One impact of a neutral 25 eV Ar atom on (2×1)-reconstructed silicon (100) surface with one chlorine atom bonded to each dimer atom (incident along the normal, on a line that passes 1.91 Å from Si 1.2 Å below the top and 0.14 Å from Si 2.5 Å below the top, slab at 0 K, at the moment of the greatest force on the projectile) was studied in r2SCAN molecular dynamics (remark: one trajectory, not a mean), where its projectile force F_proj equals 26.2 eV/Å, its projectile distance to the closest silicon atom equals 1.61 Å and its projectile's kinetic energy equals 5.46 eV.

Within r2SCAN molecular dynamics, one impact of a neutral 42 eV Ar atom on graphite(0001) slab (incident along the normal, aimed at a point 0.1 Å from the highest C atom, on a line that passes 0.10 Å from C at the top and 1.36 Å from C at the top, slab at 0 K, at the moment of the greatest force on the projectile) (remark: one trajectory, not a mean) is found to have a projectile force F_proj of 43.1 eV/Å, a projectile distance to the closest carbon atom of 1.31 Å, a signed depth of the projectile from the uppermost host atom (positive downward) of -0.98 Å and a projectile's kinetic energy of 14.13 eV.